Within binary-encounter-Bethe (BEB) theory on G0W0 levels//ωB97X-D3(BJ), gaseous Ru(PhEt)(chd) (name: (1,3-cyclohexadiene)(ethylbenzene)ruthenium) (remark: not checked against measurements) is found to have an electron-impact ionisation rate coefficient for Maxwellian electrons at kT = 2 eV of 3.1e-15 m³/s, an electron-impact ionisation rate coefficient for Maxwellian electrons at kT = 3 eV of 1.7e-14 m³/s, an electron-impact ionisation rate coefficient for Maxwellian electrons at kT = 5 eV of 8.2e-14 m³/s and an electron-impact ionisation rate coefficient for Maxwellian electrons at kT = 10 eV of 3.6e-13 m³/s. Within binary-encounter-Bethe (BEB) theory on G0W0 levels//ωB97X-D3(BJ), gaseous CH3C≡CH (name: propyne) (remark: not checked against measurements) is found to have an electron-impact ionisation rate coefficient for Maxwellian electrons at kT = 2 eV of 1.7e-16 m³/s, an electron-impact ionisation rate coefficient for Maxwellian electrons at kT = 3 eV of 1.5e-15 m³/s, an electron-impact ionisation rate coefficient for Maxwellian electrons at kT = 5 eV of 9.6e-15 m³/s and an electron-impact ionisation rate coefficient for Maxwellian electrons at kT = 10 eV of 5.1e-14 m³/s. Within binary-encounter-Bethe (BEB) theory on G0W0 levels//ωB97X-D3(BJ), gaseous InMe2(CH2tBu) (name: dimethyl(neopentyl)indium) (remark: not checked against measurements) is found to have an electron-impact ionisation rate coefficient for Maxwellian electrons at kT = 2 eV of 7.2e-16 m³/s, an electron-impact ionisation rate coefficient for Maxwellian electrons at kT = 3 eV of 5.6e-15 m³/s, an electron-impact ionisation rate coefficient for Maxwellian electrons at kT = 5 eV of 3.6e-14 m³/s and an electron-impact ionisation rate coefficient for Maxwellian electrons at kT = 10 eV of 1.9e-13 m³/s. gaseous Ru(cod) (name: (1,5-cyclooctadiene)ruthenium) was studied in binary-encounter-Bethe (BEB) theory on G0W0 levels//ωB97X-D3(BJ) (remark: not checked against measurements), where its electron-impact ionisation rate coefficient for Maxwellian electrons at kT = 2 eV equals 2.7e-15 m³/s, its electron-impact ionisation rate coefficient for Maxwellian electrons at kT = 3 eV equals 1.4e-14 m³/s, its electron-impact ionisation rate coefficient for Maxwellian electrons at kT = 5 eV equals 6.5e-14 m³/s and its electron-impact ionisation rate coefficient for Maxwellian electrons at kT = 10 eV equals 2.7e-13 m³/s. Within binary-encounter-Bethe (BEB) theory on G0W0 levels//ωB97X-D3(BJ), gaseous InMe(OH) (name: hydroxo(methyl)indium) (remark: not checked against measurements) is found to have an electron-impact ionisation rate coefficient for Maxwellian electrons at kT = 2 eV of 4.6e-16 m³/s, an electron-impact ionisation rate coefficient for Maxwellian electrons at kT = 3 eV of 2.9e-15 m³/s, an electron-impact ionisation rate coefficient for Maxwellian electrons at kT = 5 eV of 1.6e-14 m³/s and an electron-impact ionisation rate coefficient for Maxwellian electrons at kT = 10 eV of 7.3e-14 m³/s. Within binary-encounter-Bethe (BEB) theory on G0W0 levels//ωB97X-D3(BJ), gaseous TaCl4(NHMe) (name: tetrachloro(methylamido)tantalum) (remark: not checked against measurements) is found to have an electron-impact ionisation rate coefficient for Maxwellian electrons at kT = 2 eV of 4.4e-16 m³/s, an electron-impact ionisation rate coefficient for Maxwellian electrons at kT = 3 eV of 4.3e-15 m³/s, an electron-impact ionisation rate coefficient for Maxwellian electrons at kT = 5 eV of 3.1e-14 m³/s and an electron-impact ionisation rate coefficient for Maxwellian electrons at kT = 10 eV of 1.7e-13 m³/s. gaseous MoO2Cl2(SMe2) (name: dichloro(dimethyl sulfide)dioxomolybdenum) was studied in binary-encounter-Bethe (BEB) theory on G0W0 levels//ωB97X-D3(BJ) (remark: not checked against measurements), where its electron-impact ionisation rate coefficient for Maxwellian electrons at kT = 2 eV equals 4.4e-16 m³/s, its electron-impact ionisation rate coefficient for Maxwellian electrons at kT = 3 eV equals 4.2e-15 m³/s, its electron-impact ionisation rate coefficient for Maxwellian electrons at kT = 5 eV equals 3e-14 m³/s and its electron-impact ionisation rate coefficient for Maxwellian electrons at kT = 10 eV equals 1.6e-13 m³/s. gaseous Pd(hfac) (name: (hexafluoroacetylacetonato)palladium) was studied in binary-encounter-Bethe (BEB) theory on Hartree-Fock orbitals with an ωB97M-V threshold (remark: not checked against measurements; its ionization threshold is unsure), where its electron-impact ionisation rate coefficient for Maxwellian electrons at kT = 2 eV equals 2.5e-16 m³/s. gaseous TiH(vinyl)3 (name: hydridotrivinyltitanium) was studied in binary-encounter-Bethe (BEB) theory on Hartree-Fock orbitals with an ωB97M-V threshold (remark: not checked against measurements), where its electron-impact ionisation rate coefficient for Maxwellian electrons at kT = 2 eV equals 6.5e-16 m³/s, its electron-impact ionisation rate coefficient for Maxwellian electrons at kT = 3 eV equals 4.9e-15 m³/s, its electron-impact ionisation rate coefficient for Maxwellian electrons at kT = 5 eV equals 2.9e-14 m³/s and its electron-impact ionisation rate coefficient for Maxwellian electrons at kT = 10 eV equals 1.4e-13 m³/s. gaseous SnCl3(NEt2) (name: trichloro(diethylamido)tin) was studied in binary-encounter-Bethe (BEB) theory on G0W0 levels//ωB97X-D3(BJ) (remark: not checked against measurements), where its electron-impact ionisation rate coefficient for Maxwellian electrons at kT = 2 eV equals 5.2e-16 m³/s, its electron-impact ionisation rate coefficient for Maxwellian electrons at kT = 3 eV equals 4.8e-15 m³/s, its electron-impact ionisation rate coefficient for Maxwellian electrons at kT = 5 eV equals 3.4e-14 m³/s and its electron-impact ionisation rate coefficient for Maxwellian electrons at kT = 10 eV equals 1.9e-13 m³/s. gaseous Mo(NtBu)(NMe2)2 (name: (tert-butylimido)bis(dimethylamido)molybdenum) was studied in binary-encounter-Bethe (BEB) theory on G0W0 levels//ωB97X-D3(BJ) (remark: not checked against measurements; a ground state's spin is unsure), where its electron-impact ionisation rate coefficient for Maxwellian electrons at kT = 2 eV equals 3.1e-15 m³/s, its electron-impact ionisation rate coefficient for Maxwellian electrons at kT = 3 eV equals 1.5e-14 m³/s, its electron-impact ionisation rate coefficient for Maxwellian electrons at kT = 5 eV equals 7e-14 m³/s and its electron-impact ionisation rate coefficient for Maxwellian electrons at kT = 10 eV equals 3e-13 m³/s. Within binary-encounter-Bethe (BEB) theory on G0W0 levels//ωB97X-D3(BJ), gaseous TiCl3(SMe) (name: trichloro(methanethiolato)titanium) (remark: not checked against measurements) is found to have an electron-impact ionisation rate coefficient for Maxwellian electrons at kT = 2 eV of 4.3e-16 m³/s, an electron-impact ionisation rate coefficient for Maxwellian electrons at kT = 3 eV of 4e-15 m³/s, an electron-impact ionisation rate coefficient for Maxwellian electrons at kT = 5 eV of 2.8e-14 m³/s and an electron-impact ionisation rate coefficient for Maxwellian electrons at kT = 10 eV of 1.5e-13 m³/s. gaseous Fe(CO)4(N2) (name: tetracarbonyl(dinitrogen)iron) was studied in binary-encounter-Bethe (BEB) theory on G0W0 levels//ωB97X-D3(BJ) (remark: not checked against measurements), where its electron-impact ionisation rate coefficient for Maxwellian electrons at kT = 2 eV equals 4.9e-16 m³/s, its electron-impact ionisation rate coefficient for Maxwellian electrons at kT = 3 eV equals 3.1e-15 m³/s, its electron-impact ionisation rate coefficient for Maxwellian electrons at kT = 5 eV equals 1.9e-14 m³/s and its electron-impact ionisation rate coefficient for Maxwellian electrons at kT = 10 eV equals 1e-13 m³/s. gaseous ZrCpCl3 (name: trichloro(cyclopentadienyl)zirconium) was studied in binary-encounter-Bethe (BEB) theory on G0W0 levels//ωB97X-D3(BJ) (remark: not checked against measurements), where its electron-impact ionisation rate coefficient for Maxwellian electrons at kT = 2 eV equals 6e-16 m³/s, its electron-impact ionisation rate coefficient for Maxwellian electrons at kT = 3 eV equals 5.3e-15 m³/s, its electron-impact ionisation rate coefficient for Maxwellian electrons at kT = 5 eV equals 3.6e-14 m³/s and its electron-impact ionisation rate coefficient for Maxwellian electrons at kT = 10 eV equals 1.9e-13 m³/s. Within binary-encounter-Bethe (BEB) theory on G0W0 levels//ωB97X-D3(BJ), gaseous Ta(OMe)5 (name: pentamethoxotantalum) (remark: not checked against measurements) is found to have an electron-impact ionisation rate coefficient for Maxwellian electrons at kT = 2 eV of 6e-16 m³/s, an electron-impact ionisation rate coefficient for Maxwellian electrons at kT = 3 eV of 5.2e-15 m³/s, an electron-impact ionisation rate coefficient for Maxwellian electrons at kT = 5 eV of 3.5e-14 m³/s and an electron-impact ionisation rate coefficient for Maxwellian electrons at kT = 10 eV of 1.9e-13 m³/s. gaseous RhBr3 (name: rhodium tribromide) was studied in binary-encounter-Bethe (BEB) theory on G0W0 levels//ωB97X-D3(BJ) (remark: not checked against measurements; a ground state's spin is unsure), where its electron-impact ionisation rate coefficient for Maxwellian electrons at kT = 2 eV equals 6.9e-16 m³/s, its electron-impact ionisation rate coefficient for Maxwellian electrons at kT = 3 eV equals 5.4e-15 m³/s, its electron-impact ionisation rate coefficient for Maxwellian electrons at kT = 5 eV equals 3.2e-14 m³/s and its electron-impact ionisation rate coefficient for Maxwellian electrons at kT = 10 eV equals 1.5e-13 m³/s. gaseous Ru(CO)3(N2) (name: tricarbonyl(dinitrogen)ruthenium) was studied in binary-encounter-Bethe (BEB) theory on G0W0 levels//ωB97X-D3(BJ) (remark: not checked against measurements), where its electron-impact ionisation rate coefficient for Maxwellian electrons at kT = 2 eV equals 8.6e-16 m³/s, its electron-impact ionisation rate coefficient for Maxwellian electrons at kT = 3 eV equals 5e-15 m³/s, its electron-impact ionisation rate coefficient for Maxwellian electrons at kT = 5 eV equals 2.6e-14 m³/s and its electron-impact ionisation rate coefficient for Maxwellian electrons at kT = 10 eV equals 1.2e-13 m³/s. Within binary-encounter-Bethe (BEB) theory on G0W0 levels//ωB97X-D3(BJ), gaseous GeH2(OMe)2 (name: dimethoxygermane) (remark: not checked against measurements) is found to have an electron-impact ionisation rate coefficient for Maxwellian electrons at kT = 2 eV of 2.1e-16 m³/s, an electron-impact ionisation rate coefficient for Maxwellian electrons at kT = 3 eV of 2e-15 m³/s, an electron-impact ionisation rate coefficient for Maxwellian electrons at kT = 5 eV of 1.5e-14 m³/s and an electron-impact ionisation rate coefficient for Maxwellian electrons at kT = 10 eV of 8.6e-14 m³/s. gaseous InCl2(hmds) (name: (bis(trimethylsilyl)amido)dichloroindium) was studied in binary-encounter-Bethe (BEB) theory on Hartree-Fock orbitals with an ωB97M-V threshold (remark: not checked against measurements), where its electron-impact ionisation rate coefficient for Maxwellian electrons at kT = 2 eV equals 5.6e-16 m³/s, its electron-impact ionisation rate coefficient for Maxwellian electrons at kT = 3 eV equals 5.2e-15 m³/s, its electron-impact ionisation rate coefficient for Maxwellian electrons at kT = 5 eV equals 3.8e-14 m³/s and its electron-impact ionisation rate coefficient for Maxwellian electrons at kT = 10 eV equals 2.2e-13 m³/s. gaseous MoFCl3 (name: trichlorofluoromolybdenum) was studied in binary-encounter-Bethe (BEB) theory on G0W0 levels//ωB97X-D3(BJ) (remark: not checked against measurements), where its electron-impact ionisation rate coefficient for Maxwellian electrons at kT = 2 eV equals 2.9e-16 m³/s, its electron-impact ionisation rate coefficient for Maxwellian electrons at kT = 3 eV equals 2.7e-15 m³/s, its electron-impact ionisation rate coefficient for Maxwellian electrons at kT = 5 eV equals 1.9e-14 m³/s and its electron-impact ionisation rate coefficient for Maxwellian electrons at kT = 10 eV equals 1.1e-13 m³/s. Within binary-encounter-Bethe (BEB) theory on G0W0 levels//ωB97X-D3(BJ), gaseous AlCl3(CO) (name: carbonyltrichloroaluminium) (remark: not checked against measurements) is found to have an electron-impact ionisation rate coefficient for Maxwellian electrons at kT = 2 eV of 2.3e-16 m³/s, an electron-impact ionisation rate coefficient for Maxwellian electrons at kT = 3 eV of 2.4e-15 m³/s, an electron-impact ionisation rate coefficient for Maxwellian electrons at kT = 5 eV of 1.8e-14 m³/s and an electron-impact ionisation rate coefficient for Maxwellian electrons at kT = 10 eV of 1e-13 m³/s. Within binary-encounter-Bethe (BEB) theory on G0W0 levels//ωB97X-D3(BJ), gaseous Si(OMe)(OEt) (name: ethoxo(methoxo)silicon) (remark: not checked against measurements) is found to have an electron-impact ionisation rate coefficient for Maxwellian electrons at kT = 2 eV of 3.6e-16 m³/s, an electron-impact ionisation rate coefficient for Maxwellian electrons at kT = 3 eV of 2.9e-15 m³/s, an electron-impact ionisation rate coefficient for Maxwellian electrons at kT = 5 eV of 1.9e-14 m³/s and an electron-impact ionisation rate coefficient for Maxwellian electrons at kT = 10 eV of 1e-13 m³/s. Within binary-encounter-Bethe (BEB) theory on G0W0 levels//ωB97X-D3(BJ), gaseous Co(CO)2(NO)(thf) (name: dicarbonyl(nitrosyl)(tetrahydrofuran)cobalt) (remark: not checked against measurements; spin-contaminated) is found to have an electron-impact ionisation rate coefficient for Maxwellian electrons at kT = 2 eV of 8.3e-16 m³/s, an electron-impact ionisation rate coefficient for Maxwellian electrons at kT = 3 eV of 5.2e-15 m³/s, an electron-impact ionisation rate coefficient for Maxwellian electrons at kT = 5 eV of 3e-14 m³/s and an electron-impact ionisation rate coefficient for Maxwellian electrons at kT = 10 eV of 1.6e-13 m³/s. gaseous MeC≡CMe (name: 2-butyne) was studied in binary-encounter-Bethe (BEB) theory on G0W0 levels//ωB97X-D3(BJ) (remark: not checked against measurements), where its electron-impact ionisation rate coefficient for Maxwellian electrons at kT = 2 eV equals 2.8e-16 m³/s, its electron-impact ionisation rate coefficient for Maxwellian electrons at kT = 3 eV equals 2.2e-15 m³/s, its electron-impact ionisation rate coefficient for Maxwellian electrons at kT = 5 eV equals 1.4e-14 m³/s and its electron-impact ionisation rate coefficient for Maxwellian electrons at kT = 10 eV equals 7.2e-14 m³/s. gaseous AlMe(OSiH3) (name: methyl(siloxo)aluminium) was studied in binary-encounter-Bethe (BEB) theory on G0W0 levels//ωB97X-D3(BJ) (remark: not checked against measurements), where its electron-impact ionisation rate coefficient for Maxwellian electrons at kT = 2 eV equals 5.1e-16 m³/s, its electron-impact ionisation rate coefficient for Maxwellian electrons at kT = 3 eV equals 3.4e-15 m³/s, its electron-impact ionisation rate coefficient for Maxwellian electrons at kT = 5 eV equals 2e-14 m³/s and its electron-impact ionisation rate coefficient for Maxwellian electrons at kT = 10 eV equals 9.4e-14 m³/s. Within binary-encounter-Bethe (BEB) theory on G0W0 levels//ωB97X-D3(BJ), gaseous AsOF3 (name: trifluorooxoarsenic) (remark: not checked against measurements) is found to have an electron-impact ionisation rate coefficient for Maxwellian electrons at kT = 2 eV of 2.7e-17 m³/s, an electron-impact ionisation rate coefficient for Maxwellian electrons at kT = 3 eV of 3.9e-16 m³/s, an electron-impact ionisation rate coefficient for Maxwellian electrons at kT = 5 eV of 4.1e-15 m³/s and an electron-impact ionisation rate coefficient for Maxwellian electrons at kT = 10 eV of 3.2e-14 m³/s. gaseous HfF(NMe2)2 (name: bis(dimethylamido)fluorohafnium) was studied in binary-encounter-Bethe (BEB) theory on G0W0 levels//ωB97X-D3(BJ) (remark: not checked against measurements), where its electron-impact ionisation rate coefficient for Maxwellian electrons at kT = 2 eV equals 1.7e-15 m³/s, its electron-impact ionisation rate coefficient for Maxwellian electrons at kT = 3 eV equals 8.3e-15 m³/s, its electron-impact ionisation rate coefficient for Maxwellian electrons at kT = 5 eV equals 4e-14 m³/s and its electron-impact ionisation rate coefficient for Maxwellian electrons at kT = 10 eV equals 1.8e-13 m³/s. Within binary-encounter-Bethe (BEB) theory on G0W0 levels//ωB97X-D3(BJ), gaseous GeCl2(NH2) (name: amidodichlorogermanium) (remark: not checked against measurements) is found to have an electron-impact ionisation rate coefficient for Maxwellian electrons at kT = 2 eV of 3.4e-16 m³/s, an electron-impact ionisation rate coefficient for Maxwellian electrons at kT = 3 eV of 2.9e-15 m³/s, an electron-impact ionisation rate coefficient for Maxwellian electrons at kT = 5 eV of 1.9e-14 m³/s and an electron-impact ionisation rate coefficient for Maxwellian electrons at kT = 10 eV of 9.6e-14 m³/s. Within binary-encounter-Bethe (BEB) theory on G0W0 levels//ωB97X-D3(BJ), gaseous GaCl3(thf) (name: trichloro(tetrahydrofuran)gallium) (remark: not checked against measurements) is found to have an electron-impact ionisation rate coefficient for Maxwellian electrons at kT = 2 eV of 4.2e-16 m³/s, an electron-impact ionisation rate coefficient for Maxwellian electrons at kT = 3 eV of 4.1e-15 m³/s, an electron-impact ionisation rate coefficient for Maxwellian electrons at kT = 5 eV of 3e-14 m³/s and an electron-impact ionisation rate coefficient for Maxwellian electrons at kT = 10 eV of 1.6e-13 m³/s. Within binary-encounter-Bethe (BEB) theory on G0W0 levels//ωB97X-D3(BJ), gaseous PH2I (name: iodophosphine) (remark: not checked against measurements) is found to have an electron-impact ionisation rate coefficient for Maxwellian electrons at kT = 2 eV of 5.2e-16 m³/s, an electron-impact ionisation rate coefficient for Maxwellian electrons at kT = 3 eV of 3.7e-15 m³/s, an electron-impact ionisation rate coefficient for Maxwellian electrons at kT = 5 eV of 2.1e-14 m³/s and an electron-impact ionisation rate coefficient for Maxwellian electrons at kT = 10 eV of 9.1e-14 m³/s. gaseous Zn(OH)(dmap) (name: (1-dimethylamino-2-propoxo)(hydroxo)zinc) was studied in binary-encounter-Bethe (BEB) theory on G0W0 levels//ωB97X-D3(BJ) (remark: not checked against measurements), where its electron-impact ionisation rate coefficient for Maxwellian electrons at kT = 2 eV equals 4.6e-16 m³/s, its electron-impact ionisation rate coefficient for Maxwellian electrons at kT = 3 eV equals 3.8e-15 m³/s, its electron-impact ionisation rate coefficient for Maxwellian electrons at kT = 5 eV equals 2.6e-14 m³/s and its electron-impact ionisation rate coefficient for Maxwellian electrons at kT = 10 eV equals 1.4e-13 m³/s. gaseous Nb(SH) (name: (sulfanyl)niobium) was studied in binary-encounter-Bethe (BEB) theory on G0W0 levels//ωB97X-D3(BJ) (remark: not checked against measurements), where its electron-impact ionisation rate coefficient for Maxwellian electrons at kT = 2 eV equals 1.8e-15 m³/s, its electron-impact ionisation rate coefficient for Maxwellian electrons at kT = 3 eV equals 8.7e-15 m³/s, its electron-impact ionisation rate coefficient for Maxwellian electrons at kT = 5 eV equals 3.6e-14 m³/s and its electron-impact ionisation rate coefficient for Maxwellian electrons at kT = 10 eV equals 1.3e-13 m³/s.